Te8S (C2), (100) surface, 3.7 Å film | PBEsol | E_vac − E_CBM: 3.96 eV
ordered Cs₀.₅Rb₀.₅GaS₂ (C2, monoclinic), neutral V_Rb, 32-atom supercell, referenced to the pure elements | MACE-MPA-0 (machine-learned potential) | defect formation enthalpy ΔHf: 2.37 eV
(110) titanium monosilicide surface (Fm3̄m, cubic), 9.0 Å thick | PBE | work function Φ: 4.48 eV
(112̄0) AgCo surface (R3̄m, rhombohedral), 8.1 Å thick | WC | DOS within ~0.2 eV of EF: 1.184 states/eV per atom | spin polarization ratio near the Fermi energy: -69.30 % | largest atomic spin magnetic moment: 1.901 Bohr magnetons
Li7SbO6 (R3), neutral Li interstitial, 28-atom cell | PBEsol | maximum change in position of a host atom: 1.984 Å
(110) RuTiO₄ surface (I4₁md, tetragonal), 4.6 Å thick | r2SCAN | E_vac − E_CBM: 6.32 eV
Al₂GaN₃ (P3m1, trigonal), neutral V_Al (site 1 of 4), 48-atom supercell, referenced to the pure elements | PBEsol (remark: doubtful: it includes the strain energy of another functional's geometry) | defect formation enthalpy ΔHf: 9.13 eV
(001) VTi₂C₃ surface (Immm, orthorhombic), 13.5 Å thick | LDA (remark: doubtful: it includes the strain energy of another functional's geometry) | γ_surf: 4.09 J/m^2
NbHfN₂ (P6̄m2, hexagonal) | PET-MAD-S 1.6 (machine-learned potential) | heat of formation: -1.65 eV atom⁻¹
α-ScHO₂, neutral V_Sc, calculated in a cell of 32 atoms | LDA | total spin magnetic moment of the cell: 3 Bohr magnetons | largest atomic spin magnetic moment: 0.620 Bohr magnetons
AlMoTi₂ (Fm3̄m, cubic), neutral Mo_Al, calculated in a cell of 32 atoms | LDA (remark: doubtful: the average over energy may be far from the value at the Fermi level itself, and can even change the other way) | DOS within ~0.4 eV of EF: 0.759 states/eV per atom
ordered In₀.₅Ga₀.₅S (P3̄m1, trigonal), neutral Inᵢ, +0.75% biaxial (0001) strain, 32-atom supercell, elemental reference states | r²SCAN+D3(BJ) (remark: doubtful: it includes the strain energy of another functional's geometry) | defect formation enthalpy ΔHf: 1.96 eV
Mg2Ge3O8, (100) film, about 10 Å thick (on the ordered crystal's own axes), with Sn for the outermost Mg | PBEsol | calculated band gap: 3.35 eV
(100) Zn₃SeTe₂ surface (Imm2, orthorhombic), 6.3 Å thick | PBEsol | VBM depth below vacuum: 5.35 eV
(112̄0) ordered Sn₀.₅Ge₀.₅ surface (R3̄m, rhombohedral), 6.4 Å layer with hydrogen surface passivation | LDA | calculated minimum direct band gap: 1.068 eV
FeCo3PdNi3 (P4mm) | AM05 | DOS within ~0.4 eV of EF: 1.144 states/eV per atom | spin polarization ratio near the Fermi energy: -64.81 % | largest atomic spin magnetic moment: 2.739 Bohr magnetons